Simulation summary

With DFT-r2SCAN, we obtain for the recoil ejection of HfCl3 from the surface of initially bare amorphous HfO₂, then with 5.0 HCl per nm² added (kick along the outward normal to the entire HfCl₃ group with the ligands it shares with neighbours, 3 Hf–O and 2 Cl–Hf surface bonds, Hf 2.27 Å beneath the top atom, cell area 1.19 nm², 0 K) (remark: a learned potential made the glass) a mean length of its Hf-O bonds to the surface (before the kick) of 2.08 Å, a mean length of its Cl-Hf bonds to the surface (before the kick) of 2.64 Å, a mean Hf-Cl bond length within the group (before the kick) of 2.54 Å, a total Bader charge of the group (before the kick) of 0.54 e, a Bader charge of the kicked Hf (before the kick) of 2.53 e and a mean Bader charge of the Hf bonded to it (before the kick) of 2.60 e.